Simulation summary

1. luzonite Ga3AlAs4 (P-43m), Co on Al's site, an ordered alloy: DD-RSH-CAM (remark: this charge state isn't settled) nearest-neighbor Co-As distance (charge state -1) 2.46 Å, displacement of Co from the lattice site in charge state -1 0.00 Å
2. InAl3As4 (P-43m, no. 215), point defect Co_In, atomically ordered alloy: DFT (r2SCAN) (remark: this charge state isn't settled) nearest-neighbor Co-As distance (charge state 0) 2.37 Å, displacement of Co from the lattice site in charge state 0 0.01 Å